Ge3Si (space group P-4m2), biaxially strained by -1% in the (100) plane
functional: DFT-PBEsol
total energy per atom referenced to zero strain: 2.444 meV atom⁻¹
avg. in-plane stress (+ = tension): -1.759 GPa

In2CO (space group R-3m), under uniaxial strain of -0.8% in the [0001] direction
functional: SevenNet-l3i5 (machine-learned potential)
total energy per atom referenced to zero strain: 0.412 meV atom⁻¹
axial stress under uniaxial loading (tensile positive): -1.158 GPa